Simulation summary

Formula	Symmetry	System	Theory	Result	observed
Ba2In2Se5	C2/c	-	r2SCAN+rVV10	density 5.33 g/cm³; cohesive energy 4.06 eV/atom	-
TlGa3(BO3)4	R-3	-	r2SCAN	volume 9.3 Å³/atom	-
Mg2Nb5Ir5Zn3Sb2	Imm2	-	r2SCAN	density 10.71 g/cm³; energy above competing phases 101 meV/atom; cohesive energy 5.19 eV/atom	-
La2AlCrO6	R-3	H interstitial	r2SCAN+U	binding energy of one added H atom -2.72 eV; volume that one added H atom takes up 11.9 Å³; change of the cell's net moment with one H atom added 1 μB	-
cuprous sulfate (Cu2SO4)	I41/amd	-	r2SCAN+U+rVV10	net magnetic moment 0.00 μB/atom	-
niobia (Nb2O5)	Pmmn	-	r2SCAN+rVV10	formation energy -2.90 eV/atom	Nb2O5 (phase not stated): formation enthalpy -454.7 kcal/mol (298 K)
cubic perovskite SrCrO3	Pm-3m	neutral O vacancy	r2SCAN	change of the net moment by a vacancy 1.01 μB	-
CuInZrS3	Cmcm	elements: Cu and In	r2SCAN	energy of the cheapest swap of Cu and In 2.69 eV	-